According to r2SCAN, the complex formed by a Ge substitutional on Si and a Ti substitutional on Si (Ge$_{Si}$–Ti$_{Si}$) in 4H-silicon carbide (on the hexagonal site of Si and the quasi-cubic site of Si, net spin 0 μB at charge 0 and 1 μB at charge -1) (remark: the pair isn't bound at some charges; one charge would lose its carrier to a band; such values missed their lab check) has an emission width at 0 K (hole capture at charge -1) of 0.36 eV.